{"formula": "InGaZnO₄ (IGZO)", "sg": "#10", "case": "vacancy–W complex (V(In)–W(In)), with its cations ordered, in its lowest form at each charge", "xc": "HSE06 hybrid DFT", "remark": "the supercell may bias an open shell's anisotropy; not checked against measurements", "ε(0/-1) − E_VBM at ΔV/V = -1.5% (hydrostatic) [eV]": 2.912, "ε(0/-1) − E_VBM at -2% biaxial (001) strain [eV]": 3.145, "CTL (0/-1) referenced to the valence band edge at -1% strain, uniaxial loading along [100] [eV]": 2.984, "CTL (0/-1) referenced to the valence band edge at +1% strain, uniaxial loading along [100] [eV]": 2.935}